Computed values

With r2SCAN+rVV10, we obtain for the reaction [C4H9S]* + HfCl4 → Cl* + [C4H9S]HfCl3 at a full inhibitor layer of butanethiol (bound by BuSH → C4H9S* + H*; 0.7 per nm²) on dehydrated amorphous SiO₂ with 1.4 free OH groups per nm² and strained, exposed Si atoms (1.45 nm² cell) (remark: one patch of a glass that a learned potential made; the slab has a lower form) a length of the reacting Hf–S bond in the transition-state structure of 2.47 Å, a length of the reacting Cl–Si bond in the transition-state structure of 2.20 Å, a length of the reacting Hf–Cl bond in the transition-state structure of 2.67 Å and a length of the reacting S–Si bond in the transition-state structure of 2.87 Å. Calculations on the perovskite phase of SrTiO₃ ((001) film at -3% biaxial strain, space group I4cm) with GGA-PBEsol (remark: not checked against measurements) yield an energy of the strained cell relative to the stress-free cell of 80.9 meV per formula unit and an average in-plane stress (tensile positive) of -8.1 GPa. Calculations on an ordered monolayer of the sulfonic acid C12H26O3S (R-SO3H → RSO3* + H*, R = dodecyl, H* on a surface anion) on bare anatase TiO2(101) (3.45 molecules per nm², 2 per cell) with r2SCAN+rVV10 on rev-vdW-DF2 geometries (remark: this kind of calculation missed its lab check; such changes were mostly too negative) yield a work function shift ΔΦ on coating (vacuum-level step, excluding band bending) of -0.49 eV. Calculations on polar orthorhombic (Pca21) ZrO2 with Sc on 6.25% of the cation sites and compensating vacancies on 1.56% of the O sites ((001) film at -3% biaxial strain, one quasi-random Zr30Sc2O63 cell, single domain, axis 1 the long one and 3 along the polarization as counted from fluorite) with DFT-LDA (remark: not checked against measurements) yield an elastic modulus C44 of 77 GPa, an elastic modulus C55 of 96 GPa and an elastic modulus C66 of 138 GPa. Calculations on a C atom (bonded to 2 H and 2 C; one of 2 alike) of intact adsorbed Ru(EtCp)2 on bare Ru(0001) (coverage 0.99 per nm²) with r2SCAN on r2SCAN+rVV10 geometries (remark: at best metastable, as a reacted form is lower) yield a C Bader charge (ground state) of 0.10 e, a final-state Bader charge of C, including the core-hole charge of -1.08 e, an increase in the adsorbate's Bader electron population with the core hole (an overestimate of the charge transfer) of 0.51 and an initial-state ΔBE(C 1s) range across like atoms (max − min) of 0.10 eV. Calculations on RuO4 (space group P-43n) with optB88-vdW//rev-vdW-DF2 (remark: not checked against measurements) yield a formation enthalpy of -0.82 eV atom⁻¹. In experiments on RuO4 (phase not stated), the formation enthalpy is -239.3 kJ/mol. Calculations on w-AlN:B with B at 16.7% of cation sites ((0001) film at -1% biaxial strain, one quasi-random Al40B8N48 cell) with r²SCAN (remark: not checked against measurements) yield a cell parameter a of 2.991 Å and a unit-cell edge c of 4.877 Å. Calculations on an H atom (neighbours Zn at 1.67 Å (which has 3 O), In at 2.12 Å (4 O); nearest O at 2.61 and 2.64 Å) at interstitial H (charge -1; as H on metal; nearest metals Zn at 1.7 Å, In at 2.1 Å, Zn at 2.9 Å, In at 2.9 Å and Ga at 3.3 Å) in amorphous InGaZnO4 of low density (4.75 g/cm³) with HSE06 on r2SCAN geometries (remark: such values missed their lab check, which had only other elements; a learned potential made the glass; usually not the lowest form at this charge) yield a ²H quadrupolar coupling constant (C_Q) of 0.048 MHz and a quadrupolar asymmetry of 0.32. Calculations on N substituting for O in ferroelectric orthorhombic HfO₂ (charge +2, spin 1/2, on the O site with 3 Hf at a mean 2.10 Å, about C1 symmetry, nucleus: N with 1 O at 1.39 Å and 2 Hf at 2.10 to 2.20 Å, part of the defect and with the most spin) with HSE (remark: the electron may be partly the host's own) yield a principal component of A(¹⁴N) with the smallest absolute value of -8.83 MHz, a ¹⁴N A-tensor eigenvalue of intermediate magnitude of -10.9 MHz, a ¹⁴N HFC tensor principal value of greatest magnitude of 108 MHz and a core-polarization contribution to the ¹⁴N isotropic hyperfine coupling constant of -39.3 MHz. With r²SCAN, we obtain for an O atom (bonded to 2 In and 2 Zn; 3.46 Å from the defect) at interstitial H (charge +1; as a hydroxyl; nearest metals Zn at 2.2 Å, Zn at 2.5 Å, Zn at 2.5 Å, In at 2.7 Å and Zn at 3.1 Å) in amorphous indium gallium zinc oxide with an atomic ratio of In:Ga:Zn = 1:1:2 (remark: not checked against measurements; a learned potential made the glass; without the cell's charged background, about 0.2 eV higher per unit of positive charge; with the core hole its sign may differ) an O 1s XPS binding energy shift (initial-state approximation) referenced to the mean of all O sites in the defect-free film of 0.30 eV and an initial-state chemical shift of the O 1s XPS binding energy from the same atom's defect-free value of 0.01 eV. With HSE06-D3(BJ)//r2SCAN+rVV10, we obtain for the reaction SiCl2(g) → SiCl2* (addition to dangling bonds; the Si atom bridges the two sites) at two neighbouring rebonded atoms at a step's foot (bare Si and bare Si) on rebonded SB steps on clean Si(001)-(2×1) (4.73 nm² cell) (remark: not checked against measurements; a structure isn't fully relaxed; the steps were kept buckled, though a level form with spins is lower in some methods) an E(product) − E(separated reactants) of -3.26 eV. With optB88-vdW//rev-vdW-DF2, we obtain for NH3 adsorbed on W(110) (remark: the same calculation in rev-vdW-DF2 missed its lab check on binding energies) a Gibbs adsorption energy within the harmonic approximation at 200 °C and 10 Pa of -0.07 eV, a Gibbs adsorption energy within the harmonic approximation at 300 °C and 10 Pa of 0.15 eV and a Gibbs adsorption energy within the harmonic approximation at 400 °C and 10 Pa of 0.37 eV. Calculations on a single Al self-diffusion hop by the vacancy mechanism in Al₃Hf (space group I4/mmm, no. 139) (2.96 Å jump with fractional vector 0, -0.5, 0.25, from the 2b Al site to the 4d Al site, D022 structure) with r2SCAN + a wind-force scattering model (remark: this method missed its lab check; the scattering model may not suit this case; its sign is often wrong in transition metals) yield a wind effective valence times resistivity, K, with the current parallel to the atomic jump (negative sign for a wind force along the electron flow) of -282 μΩ cm, an electron-wind coefficient K = Z*_wind ρ for current along c (negative for a push along the electron flow) of -303 μΩ cm and an electron-wind coefficient K, wind effective charge times resistivity, for current perpendicular to c (negative for a force along the electron flow) of -255 μΩ cm. Calculations on BHBr₂ on Mo(321) with rev-vdW-DF2 (remark: this method missed its lab check on binding energies) yield a Gibbs adsorption energy within the harmonic approximation at 200 °C and 10 Pa of -1.58 eV, a Gibbs adsorption energy within the harmonic approximation at 300 °C and 10 Pa of -1.33 eV and a Gibbs adsorption energy within the harmonic approximation at 400 °C and 10 Pa of -1.07 eV. Calculations on reacted SiHCl3 (split into Cl2Si (on Co and Si), H (on Si) and Cl (on Co and Si)) on clean CoSi₂(111) surface with Si–Co–Si trilayer termination (coverage 0.91 per nm²) with r2SCAN on r2SCAN+rVV10 geometries (remark: other products may be lower) yield a work function of the adsorbate-covered surface of 5.15 eV. Calculations on Cd on Zn's site in wurtzite ZnO (space group P63mc) (neutral, 1e20 defects/cm³) with PBEsol (partly with r2SCAN force constants) + T-matrix and Boltzmann transport (remark: the same calculation in r2SCAN missed its lab check; the longest shear waves are probably too slow) yield an average phonon-defect relaxation rate 1/τ at 0.5 THz, mass mismatch only of 0.0068 ns⁻¹ and an average phonon-defect relaxation rate 1/τ at 1 THz, mass mismatch only of 0.12 ns⁻¹. With r2SCAN+rVV10, we obtain for the etch step (*Ge)3GeH + H2O(g) → (*Ge)3Ge(OH) + H2(g) (H2O replacing H) on (111)-oriented germanium in which every top surface atom carries one H atom (1.25 nm² cell) (remark: its k-points omit Γ, so the gap may be too wide) an E_HOMO − E_vac of the slab before reaction of -4.69 eV, an energy of the lowest unoccupied state of the initial slab, referenced to vacuum of -3.21 eV and a highest occupied orbital energy ε_HOMO of the slab relative to E_vac (post-step, any volatile product removed) of -4.75 eV. With r2SCAN + transition-state theory, we obtain for O-site vacancy in 3:1 In:Ga amorphous oxide (cation atomic ratio) (180-atom sample no. 6) (remark: a learned potential made the glass; not checked against measurements; corrected for the glass's own relaxation) a log10 diffusion coefficient (cm²/s) of the defect with charge +2 at T = 100 °C of -17.5, a log10 diffusion coefficient (cm²/s) of the defect with charge +2 at T = 200 °C of -13.9, a log10 diffusion coefficient (cm²/s) of the defect with charge +2 at T = 300 °C of -11.6 and a log10 diffusion coefficient (cm²/s) of the defect with charge +2 at T = 400 °C of -10.0. With r²SCAN, we obtain for Ir (space group Fm-3m) (under a constant hydrostatic pressure of 8 GPa, in tension along [100], other stresses relaxed, stress and strain counted from the hydrostatic state) (remark: past the first instability in r2SCAN) a minimum Ir–Ir distance at maximum stress among atoms that are neighbors in the unstrained crystal of 2.56 Å and a length of the longest original Ir–Ir bond at the stress maximum of 2.99 Å. Calculations on B substituting for Si at the coincidence interface of tetragonal WSi2(110) with Si-terminated 3C-SiC(111) (one solute atom per 0.71 nm², matched at 4:9 surface cells, rotated by 0.2°, SiC strained by -1.7% and -2.5%) with r²SCAN (remark: this method missed its lab check; an idealized interface, with no sites tried inside the SiC; includes a transfer of charge that parted faces wouldn't have) yield a Rice-Wang change in cleavage work per impurity atom (negative when embrittling), impurity left on the SiC side of the cleaved interface of 0.57 eV and a change in interfacial work of separation ΔW_sep per area, solute on the SiC side after fracture of 0.13 J/m^2. Calculations on the etch step (*Ge)2(*GeH)SiF + HF(g) + H2O(g) → (*Ge)2SiF2 + *GeH2 + H2O(g) (HF breaking the Si-Ge dimer bond, with H2O as the proton's relay) on Si₀.₅Ge₀.₅(100)-(2×1) with one H per dimer atom (at a site where one Si atom starts bonded to F at 1.61, Ge at 2.38, Ge at 2.39, Ge at 2.45 Å, 1.22 nm² cell) with RPBE//r2SCAN+rVV10 (remark: not checked against measurements; one random arrangement of the alloy) yield a co-adsorption energy of both molecules before reaction (negative if bound) of -0.27 eV, a ΔEr from isolated reactants to desorbed products of -0.87 eV, an energy change from the separated reactants to the products as adsorbed, desorption not included of -0.82 eV and an energy change on desorption of the gaseous product of -0.05 eV. Calculations on the removal of one surface atom as GaBr3(g) on GaN(0001) having three Ga–OH and one Ga–H₂O per four top-layer Ga atoms, with 2.9 Ga–OH per nm² then converted to Ga–Br (1.05 nm² cell) with r2SCAN+rVV10 (remark: not checked against measurements; a rebuilt layer, which a real surface needn't reach; an upper bound; the polar slab has an unscreened field; the starting surface has a lower form) yield an energy cost of removal at the easiest site found, with any ligands abstracted from the surface of 5.64 eV. With r2SCAN+rVV10, we obtain for layered hexagonal (held flat) Ga0.75Sc0.25N with O on 12.5% of the anion sites and compensating vacancies on 4.17% of the cation sites (stress-free, one quasi-random Ga34Sc12N42O6 cell) an effective CN of O of 3.4 and a mean bond length around O of 2.013 Å. With ωB97M-V//ωB97X-D3(BJ), we obtain for the gas-phase dissociation Hacnac⁻ → CH3NHC(CH)CH3⁻ + CH3CO (parent molecule: 4-methylamino-3-penten-2-one) (remark: not checked against measurements; more diffuse functions might bind the anion more; the ion is at best metastable; a dipole-bound anion wouldn't show in this basis) an energy of dissociation at 0 K of 3.35 eV.